gas-phase reaction Si3H8 → Si2H6 + SiH2 by optB88-vdW//ωB97M-V (remark: the same calculation in ωB97M-V missed its lab check on main-group barriers; the saddle lies below the separated products) → enthalpy of activation at 298 K for a single step 159.9 kJ/mol
gas-phase reaction MoOF4 + SiH(OSiH3)3 → MoH(O)F3 + SiF(OSiH3)3, second reactant: a molecular model of a hydride; surface modeled: silica by r²SCAN-D4//ωB97X-D3(BJ) (ωB97X-V for some structures) (remark: not checked against measurements; part of the path wasn't followed, so the barrier may be higher) → enthalpy barrier at 298 K with respect to the free reactants on the singlet potential energy surface 56.2 kJ/mol
the gas-phase ligand exchange MoO2I2 + Zn(C2H5)2 → MoO2(C2H5)I + Zn(C2H5)I by r²SCAN-D4//ωB97X-D3(BJ) (remark: not checked against measurements) → enthalpy barrier at 298 K with respect to the free reactants on the singlet potential energy surface -1.0 kJ/mol
gas-phase ligand exchange between SiH(CH3)3 and SiH2Cl2 to form SiHCl(CH3)2 and SiH2ClCH3 by PBE0-D3(BJ)//ωB97X-D3(BJ) (remark: not checked against measurements) → enthalpy barrier at 298 K with respect to the free reactants on the singlet potential energy surface 209.5 kJ/mol
gas-phase reaction SiH3(OtBu) → SiH3(OH) + Me2C=CH2 by CCSD(T)//PBE0-D3(BJ) (remark: not checked against measurements) → ΔH‡ (298 K), one step 241.3 kJ/mol
the gas-phase silylation TaCl5 + SiHCl3 → Ta(SiCl3)Cl4 + HCl by CCSD(T)//ωB97X-D3(BJ) (remark: not checked against measurements; its basis overbinds saddles with such heavy atoms, so the barrier is probably too low) → enthalpy barrier at 298 K with respect to the free reactants on the singlet potential energy surface 150.6 kJ/mol
gas-phase reaction SiF3(NHiPr) → SiHF3 + HN=CMe2 by CCSD(T)//PBE0-D3(BJ) (remark: not checked against measurements) → ΔH‡ (298 K), one step 299.3 kJ/mol
gas-phase reaction AlHF2 → AlF + HF by CCSD(T)//PBE0-D3(BJ) (remark: the same calculation in ωB97M-V missed its lab check on main-group barriers) → enthalpy of activation at 298 K for a single step 317.0 kJ/mol
gas-phase reaction Si(CH3)3(OC(CF3)(CHC(CF3)(O))) → Hhfac + Si(CH2)(CH3)2, Hhfac: hexafluoroacetylacetone (enol) by CCSD(T)//ωB97M-V (remark: the same calculation in ωB97M-V missed its lab check on main-group barriers) → enthalpy of activation at 298 K for a single step 303.7 kJ/mol
gas-phase reaction La(OMe)3 + NH3 → La(NH2)(OMe)2 + MeOH by ωB97M-V (remark: not checked against measurements; the saddle lies below the separated products; the reactants first form a complex; the barrier from the reactants' complex may be much higher) → apparent enthalpy barrier of the single step at 298 K, relative to infinitely separated reactants -7.4 kJ/mol, apparent Gibbs free energy barrier of the single step at 298 K and 1 bar, relative to infinitely separated reactants 40 kJ/mol, apparent Gibbs free energy barrier of the single step at 500 K and 1 bar, relative to infinitely separated reactants 73 kJ/mol, apparent Gibbs free energy barrier of the single step at 700 K and 1 bar, relative to infinitely separated reactants 105 kJ/mol, ΔS_act at 298 K, 1 bar (one step, reactants at infinite separation) -158 J/(mol K)
gas-phase reaction IrCl(CO)2 + NH3 → Ir(NH2)(CO)2 + HCl by ωB97M-V//PBE0-D3(BJ) (remark: not checked against measurements; the saddle lies below the separated products; a lower saddle may have been missed; the barrier from the reactants' complex may be much higher) → apparent enthalpy barrier of the single step at 298 K, relative to infinitely separated reactants 49.8 kJ/mol, apparent Gibbs free energy barrier of the single step at 298 K and 1 bar, relative to infinitely separated reactants 94 kJ/mol, apparent Gibbs free energy barrier of the single step at 500 K and 1 bar, relative to infinitely separated reactants 125 kJ/mol, apparent Gibbs free energy barrier of the single step at 700 K and 1 bar, relative to infinitely separated reactants 155 kJ/mol
gas-phase reaction Ta(NtBu)(NMe2)3 + NH3 → Ta(NtBu)(NH2)(NMe2)2 + HNMe2 by PBE0-D3(BJ) (remark: not checked against measurements; the barrier from the reactants' complex may be much higher) → apparent enthalpy barrier of the single step at 298 K, relative to infinitely separated reactants 25.0 kJ/mol, ΔS_act at 298 K, 1 bar (one step, reactants at infinite separation) -154 J/(mol K)